Simulation summary

compound & symmetry & system & theory & remark & result \\
\hline
ZnTe & F-43m & Sb on Te's site, charge -1, no free-carrier scattering & PBEsol (partly with r2SCAN force constants) + T-matrix and Boltzmann transport & the same calculation in r2SCAN missed its lab check on dopants that give free carriers; the defect's scattering is probably a little low; the change in the bonds probably reaches beyond the atoms calculated & critical defect concentration for a 10% drop in κ_L at 300 K 1.9e+20 per cm³ \\
gaseous NbF5(OH2) & - & name: aquapentafluoroniobium & G0W0@ωB97X-D3(BJ)//ωB97X-D3(BJ) & not checked against measurements & binding energy of occupied level 1, counted from the highest, with levels of like energy grouped 14.2 eV; binding energy of occupied level 2, counted from the highest, with levels of like energy grouped 14.6 eV; binding energy of occupied level 3, counted from the highest, with levels of like energy grouped 14.9 eV; binding energy of occupied level 4, counted from the highest, with levels of like energy grouped 15.3 eV; binding energy of occupied level 5, counted from the highest, with levels of like energy grouped 15.7 eV; binding energy of occupied level 6, counted from the highest, with levels of like energy grouped 16.3 eV \\
low-density a-InGaZnO4 model with ρ = 5.24 g·cm⁻³ & - & Ga atom (bonded to 4 O; 3.46 Å from the defect) at an O vacancy (charge +2; the missing O was bonded to 1 In, 1 Ga and 1 Zn; nearest metals Zn at 1.8 Å, In at 2.3 Å, Ga at 2.5 Å, Ga at 3.5 Å and In at 4.0 Å) & HSE06 on r2SCAN geometries & such values missed their lab check; a learned potential made the glass; includes a lasting rearrangement of the glass & gallium-71 quadrupolar coupling C_Q -18.0 MHz \\
cubic Ir & Fm-3m & Si on one Ir site paired with O displaced from the center of a second, vacant Ir site, supercell with 108 lattice sites & RPBE on rescaled r2SCAN geometries & the same calculation in r2SCAN missed its lab check on indium's pairs in Cu and Ag; may include binding to the vacancy beside O; the interaction reaches far, so further shells and periodic images may matter & maximum binding energy among the configurations examined (attraction positive) 1.248 eV \\
N_O defect near the interface between amorphous Al2O3 and the amorphous InGaZnO4 beneath it & - & distance from interface 2 into the amorphous InGaZnO4: 2.7 Å & r²SCAN & one site in one model; the glass itself may hold the carrier; the defect moves or rebonds away from this site; includes a wider rearrangement of the stack; an unsure charge correction; the same calculation in HSE06 missed its lab check & +4/-1 trap level above the valence band edge of amorphous InGaZnO4 1.15 eV \\
H_Si defect 4.6 Å beneath the Si/Ti-terminated (131) surface of C54 TiSi2 & - & axes a < b < c, H sits at the side of the vacancy, whose formation is included & RPBE on rescaled rev-vdW-DF2 geometries & the same calculation in rev-vdW-DF2 missed its lab check on pure metals & ΔE_sub for H replacing Si, gas-phase ½ H2 and solid Si references 2.19 eV \\
H-covered Ge(001)-2×1 & - & reaction SiH2Cl2(g) + H* → SiHCl2* + H2(g) (exchange with a surface group; the two bonds swap partners) at a surface Sn atom next to Ge, 2.56 nm² cell & HSE06-D3(BJ)//r2SCAN+rVV10 & not checked against measurements & adsorption energy of the reactant before it reacts (negative values mean binding) -0.40 eV; reaction energy after desorption of the gaseous product, relative to the separated reactants -0.58 eV; energy of reaction from isolated reactants to adsorbed products, before any product desorbs -0.66 eV; product desorption energy 0.08 eV \\
intermediate formed when WOF4 undergoes gas-phase ligand exchange with Al(C2H5)3 to yield WO(C2H5)F3 and Al(C2H5)2F & - & singlet spin state, old bonds retained alongside the new & ωB97X-V & - & scissile W–F bond distance 2.01 angstrom; Mayer bond order (MBO) of the W–F bond cleaved during the reaction 0.55; scissile Al–C bond distance 2.11 angstrom; Mayer bond order (MBO) of the Al–C bond cleaved during the reaction 0.62; r_W–C (bond formed during the reaction) 2.54 angstrom; tungsten-carbon bond order from Mayer analysis for the bond that the reaction forms 0.42 \\
individual Pt atom on the (100) surface of Ni & - & - & r2SCAN+rVV10 & this method missed its lab check on metal adatoms & energy change on adsorbing an isolated atom on the surface (negative if bound) -5.878 eV \\
cubic RuTi & Pm-3m & Zn solute, chemical potentials bounded by the elemental phases or spontaneous vacancy formation, competing compounds not considered & optB86b-vdW on r2SCAN geometries & the same calculation in r2SCAN missed its lab check; this route is in doubt & equilibrium activation energy Q for diffusion via Ru vacancies in the Ru-rich limit, measured from its lowest-energy site 8.69 eV; Q (V_Ru mechanism, equilibrium, Ti-rich, from the most stable site) 5.07 eV \\
SiI3OCH3(a) → SiI2OCH3(a) + I(a) on Si-terminated NbSi2(10-12) predosed to a coverage of 11.7 O atoms/nm² & - & supercell area of 1.53 nm² & harmonic transition-state theory on RPBE//rev-vdW-DF2 & the surface itself rearranges; the layer has a lower arrangement that the search missed; the layer rearranges into a higher form than its reference, and a lower one may exist; may include a further rebuilding of the surface; the reactant is unbound in this method, so this means little & log₁₀ of the forward rate constant k_f (s⁻¹) at 200 °C 3.3; log₁₀ of the forward rate constant k_f (s⁻¹) at 300 °C 4.9; log₁₀ of the forward rate constant k_f (s⁻¹) at 400 °C 6.1 \\
amorphous oxide of In and Zn in the atomic ratio 1:2 & - & O atom (bonded to 2 In and 2 Zn; 2.94 Å from the defect) at an O vacancy (charge +2; the missing O was bonded to 2 In and 2 Zn; nearest metals In at 2.2 Å, Zn at 2.2 Å, In at 2.3 Å, Zn at 2.8 Å and Zn at 3.4 Å) & HSE06 on r2SCAN geometries & such values missed their lab check; a learned potential made the glass & nuclear quadrupole coupling constant C_Q of ¹⁷O -3.49 MHz \\